With Boltzmann equation in PET-MAD, on a structure that the potential relaxed and DFT didn't, we obtain for GaSiSe (P-3m1, no. 164) (temperature: 300) a mean LTC at room temperature (phonon Boltzmann equation, machine-learned force field) of 31.30 W/(m K), an isotropic average of κ_l at room temperature in the absence of isotopic disorder (MLFF-based Boltzmann transport calculation) of 34.14 W/(m K), a mean ratio of phonon linewidth to phonon frequency at room temperature from the Boltzmann equation with MLIP force constants of 0.58 %, a relative weight of the Wigner coherence term in κ_lat at room temperature (BTE with an ML interatomic potential) of 0.17 %, a fraction of the scattering of heat-carrying phonons arising from four-phonon (4ph) processes at room temperature in a Boltzmann transport calculation with a machine learning interatomic potential (MLIP) of 8.9 % and a mean free path above which phonons carry half of the heat at room temperature (Boltzmann transport, machine-learned potential) of 240.2 nm.
Calculations on hexagonal In2ZnS4 (P-3m1, no. 164) with DD-r2SCANH with spin-orbit coupling yield a calculated energy band gap of 1.35 eV. In experiments on In2ZnS4 (phase not stated), the band gap is 2.4 eV.
With r2SCAN+U, we obtain for Fe4O5 (P2_1, no. 4) a theoretical density of 5.54 g/cm3 and an energy above the lowest-energy combination of other phases of 64 meV atom⁻¹.
With r2SCAN+rVV10, we obtain for the (111) face of ordered ScGa0.5Al0.5 (Fm-3m, no. 225) a work function of 3.88 eV.